Simulation summary

Formula & Space group & Case & Method & Remark & Result \\
\hline
orthorhombic Cu$_2$In & Cmcm & - & HISS & - & lowest q = 0 optical phonon frequency ν$_{opt}$ (minus sign if imaginary) 83.55 cm⁻¹ \\
tetragonal Nb$_3$In & P4/mmm & - & DFT-HSE06 & doubtful & electronic density of states near the Fermi level (within about 0.2 eV) 0.426 states/eV per atom; average Fermi velocity 3.346 10⁵ m/s \\
rhombohedral Li$_4$AgCl$_5$ & R3m & -2% uniaxial strain along [1-100] & DFT-r2SCAN & - & lowest q = 0 optical phonon frequency ν$_{opt}$ (minus sign if imaginary) 18.41 cm⁻¹; mean electronic dielectric constant ε$_∞$ 2.623; long-wavelength index of refraction (isotropic average) 1.620 \\
orthorhombic BeHgZnS$_3$ & Imm2 & +0.75% biaxial strain in the (100) plane & DFT (LDA) & - & computed band gap E$_g$ 1.03 eV \\
θ-manganese mononitride & - & +2.4% biaxial strain in the (001) plane, other dimensions held & DFT-r2SCAN & - & average nearest-neighbor distance 2.072 angstrom; minimum distance from Mn to its nearest neighbors 2.072 angstrom; d$_{max}$ from Mn to its first coordination shell 2.155 angstrom \\
triclinic Pt$_2$SnPdSe$_8$ & P$\bar{1}$ & - & rVV10 & - & compression modulus 50 GPa \\
monoclinic CdZn$_2$SSe$_2$ & Cm & - & PET-MAD-S 1.6 (machine-learned potential) & - & lowest q = 0 optical phonon frequency ν$_{opt}$ (minus sign if imaginary) 54.46 cm⁻¹; lattice thermal conductivity (κ$_{xx}$ + κ$_{yy}$ + κ$_{zz}$)/3 at 300 K 7.529 W/mK; lattice thermal conductivity (κ$_{xx}$ + κ$_{yy}$ + κ$_{zz}$)/3 at 300 K with one isotope per element 7.735 W/mK \\
tetragonal silver tetraiodomercurate(II) & P$\bar{4}$2m & - & DFT-r2SCAN & without LO-TO splitting & ω$_{max}$(Γ) 118 cm⁻¹ \\
monoclinic SnPb$_3$Cl$_8$ & Cm & - & DFT-HSE06 & - & computed band gap E$_g$ 3.87 eV \\
cubic ordered NaBa$_{0.25}$Sr$_{0.75}$As & P$\bar{4}$3m & - & DFT-PBEsol & - & transverse wave speed c$_T$ in a polycrystalline solid 2.096 km s⁻¹; Debye temperature from elastic constants 221.0 K \\
tetragonal NaCuC$_2$ & P4/mmm & - & DFT-HSE06 & - & average volume per atom 17.7 Å³ per atom \\
hexagonal KHgBiF$_6$ & P$\bar{6}$ & - & DFT-r2SCAN & without LO-TO splitting & ω$_{max}$(Γ) 402 cm⁻¹ \\
orthorhombic CaAuLi & Imm2 & at 1.5 GPa & DFT-PBEsol & - & average volume per atom 20.6 Å³ per atom \\
trigonal InGaAlP$_3$ & P3m1 & - & DFT-r2SCAN & without LO-TO splitting & ω$_{max}$(Γ) 442 cm⁻¹ \\
trigonal Sn$_3$S$_2$Se$_2$Te$_2$ & P3m1 & - & BEEF-vdW & - & average volume per atom 30.1 Å³ per atom \\
trigonal Cs$_2$NaIrCl$_6$ & P$\bar{3}$m1 & - & PET-OMAD-S (machine-learned potential) & - & average volume per atom 29.7 Å³ per atom \\
AlInWO6 & P312 & biaxially strained by -1% in the (10-10) plane & BEEF-vdW & - & computed lowest direct band-gap energy E$_{dir}$ 2.491 eV \\
cubic NbNi$_2$Sn & Fm$\bar{3}$m & - & DFT-HSE06 & - & formation energy per atom -0.29 eV per atom \\
rhombohedral Sr$_2$BiSbO$_6$ & R$\bar{3}$ & - & vdW-DF & - & lowest q = 0 optical phonon frequency ν$_{opt}$ (minus sign if imaginary) 81.93 cm⁻¹ \\
orthorhombic ZrNb$_3$C$_4$ & Cmmm & - & MACE-MPA-0 (machine-learned potential) & - & average volume per atom 11.8 Å³ per atom \\
rutile lead(IV) oxide & - & -2.4% biaxial strain in the (100) plane & DFT (LDA) & - & strain energy per atom 5.804 meV/atom; mean in-plane stress (negative in compression) -3.127 GPa \\
tetragonal CdCuZn$_2$ & P4/mmm & - & HSE03 & - & computed band gap E$_g$ 0.00 eV \\
orthorhombic YbAgRuSi$_2$ & F222 & - & TPSS & doubtful: it includes the strain energy of another functional's geometry & ΔH$_{mix}$ relative to YbRu$_2$Si$_2$ (I4/mmm) and YbAg$_2$Si$_2$ (I4/mmm) 111.4 meV/atom \\
rhombohedral Ga$_4$N$_2$PAs & R3m & - & DFT (LDA) & - & electronic density of states near the Fermi level (within about 0.2 eV) 0.088 states/eV per atom \\
tetragonal YZn$_2$Al$_2$ & I4/mmm & - & DFT-r2SCAN & - & electronic density of states near the Fermi level (within about 0.2 eV) 0.259 states/eV per atom; G$_{VRH}$ 55.88 GPa; polycrystalline Young's modulus (Hill) 138.7 GPa; C11 153.8 GPa; C12 41.76 GPa; C13 68.03 GPa \\
hexagonal Cu$_2$Si & P$\bar{6}$2m & - & DFT-PBEsol & - & ρ(300 K) 15.1 micro-ohm cm \\
HgZn3STe3 & P3m1 & +0.8% biaxial strain in the (10-10) plane & GAM & - & average volume per atom 30.8 Å³ per atom \\
hexagonal ZrNiSi & P$\bar{6}$2m & - & DFT-PBEsol & - & electronic density of states near the Fermi level (within about 0.2 eV) 0.537 states/eV per atom; G$_{VRH}$ 84.79 GPa; polycrystalline Young's modulus (Hill) 218.8 GPa; C11 250.6 GPa; C12 133.8 GPa; C13 127.7 GPa \\
NbCu4 & I4/m & - & LDA (VWN) & - & computed band gap E$_g$ 0.00 eV \\
tetragonal LaRh$_2$NiB & P4/mmm & - & DFT-PBEsol & - & electronic density of states near the Fermi level (within about 0.2 eV) 0.171 states/eV per atom; G$_{VRH}$ 60.22 GPa; polycrystalline Young's modulus (Hill) 162.1 GPa; C11 302.7 GPa; C12 125.3 GPa; C13 109.6 GPa \\
Ta2AuZn & P4/mmm & - & DFT (LDA) & - & electronic density of states near the Fermi level (within about 0.2 eV) 0.539 states/eV per atom; average Fermi velocity 5.516 10⁵ m/s \\
hexagonal lanthanum lutetium oxide & P$\bar{6}$m2 & - & r2SCAN+D3(BJ) & without LO-TO splitting & ω$_{max}$(Γ) 638 cm⁻¹ \\